Q: What does hybrid DFT (HSE06) give for a Li2O(100) slab (P4_2/mnm, No. 136) (slab thickness = 10.7 Å)?
A: The mean NN distance is 1.852 angstrom, the distance between the top and bottom atomic planes of the slab is 10.12 angstrom and the minimum interatomic distance is 1.785 angstrom.

Q: What does DFT (r2SCAN) give for the (010) surface of Pb5SnTe6 (C2/m) (13.6 Å film)?
A: The mean NN distance is 3.060 angstrom, the distance between the top and bottom atomic planes of the slab is 11.73 angstrom and the minimum interatomic distance is 2.987 angstrom.

Task: estimate the DFT (r2SCAN) result for a BaOsF6(11-20) slab (R-3, No. 148) (slab thickness = 11.2 Å).
Answer: mean NN distance 2.043 angstrom, distance between the top and bottom atomic planes of the slab 10.23 angstrom and minimum interatomic distance 1.888 angstrom

Q: What does DFT (r2SCAN) give for a Ba2LaAu(110) slab (P4mm, No. 99) (slab thickness = 13.8 Å)?
A: The mean NN distance is 3.425 angstrom, the distance between the top and bottom atomic planes of the slab is 12.29 angstrom and the minimum interatomic distance is 2.963 angstrom.